{"compound": "cubic BAs", "space_group": "F-43m", "method": "r2SCAN", "formation energy per atom [eV atom⁻¹]": -0.10}
{"compound": "DyCuGe", "space_group": "P63mc", "method": "vdW-DF3-opt2", "formation energy per atom [eV atom⁻¹]": -0.73}
{"compound": "FeV2O4", "space_group": "Fd-3m", "method": "r2SCAN", "formation energy per atom [eV atom⁻¹]": -2.31}
{"compound": "Bi3O4Cl", "space_group": "C2/c, no. 15", "method": "PBEsol", "formation energy per atom [eV atom⁻¹]": -1.28}